{"formula": "TlCu₇O₄", "sg": "P2/m", "xc": "r2SCAN meta-GGA", "mean Tl-site bond distance (CN = 2) [Å]": 2.610}